MoRu5 (P-6m2) was studied in HSEsol, where its density of states within about 0.4 eV of the Fermi level equals 0.707 states/eV per atom. Within HSE12, Fe_Ta^0 in FeTa4P (No. 124) (24 atoms per supercell) is found to have a density of states within about 0.4 eV of the Fermi level of 0.420 states/eV per atom, a spin polarisation near the Fermi level of 12.02 %, a net spin moment of the cell of 12.22 μB and a largest spin moment on one atom of 3.336 μB. Ge5Si5C2 (P1) was studied in MS1, where its density of states within about 0.4 eV of the Fermi level equals 0.088 states/eV per atom. Within HSEsol, Bi2Sc3ZrLa4Sb2 (No. 5) is found to have a density of states within about 0.4 eV of the Fermi level of 0.918 states/eV per atom. Fe_Au (next to 9 Au and 3 Sn) in zeta′-SnAu5 (sublattice concentration 1/20) was studied in TASK, where its density of states within about 0.4 eV of the Fermi level equals 0.312 states/eV per atom, its spin polarisation near the Fermi level equals -28.28 %, its net spin moment of the cell equals 3.6 μB and its largest spin moment on one atom equals 3.452 μB. Within DFT-LDA, Cu_Fe (next to 6 Ga and 3 U) in Ga3PtFe2U3 (No. 143) (sublattice concentration 1/6) is found to have a density of states within about 0.4 eV of the Fermi level of 1.688 states/eV per atom, a spin polarisation near the Fermi level of 23.55 %, a net spin moment of the cell of 6.61 μB and a largest spin moment on one atom of 0.842 μB. Within HSE06 hybrid DFT, v_C^0 in Y3MgC (No. 221) (40 atoms per supercell) is found to have a density of states within about 0.4 eV of the Fermi level of 0.745 states/eV per atom. Within DFT-LDA, O substituting for N (next to 6 Mo) in NbMo2CrN4 (P3m1) (1 in 16) is found to have a density of states within about 0.4 eV of the Fermi level of 0.558 states/eV per atom. Within HSE06 hybrid DFT, Mn substituting for Ta in TaAl2 (Pnma) (1 in 8) is found to have a density of states within about 0.4 eV of the Fermi level of 0.285 states/eV per atom, a spin polarisation near the Fermi level of -4.98 %, a net spin moment of the cell of 3.733 μB and a largest spin moment on one atom of 3.915 μB. Within HSE06 hybrid DFT, Pt_Pd in PdRhY2 (No. 123) (sublattice concentration 1/8) is found to have a density of states within about 0.4 eV of the Fermi level of 0.462 states/eV per atom. Within DFT (PBEsol), Li2MgRuO4 (P2/m) is found to have a density of states within about 0.4 eV of the Fermi level of 0.314 states/eV per atom, a spin polarisation near the Fermi level of -70.28 % and a largest spin moment on one atom of 1.232 μB. Within MS-PBEl, MoNi5 (F-43m) is found to have a density of states within about 0.4 eV of the Fermi level of 0.963 states/eV per atom.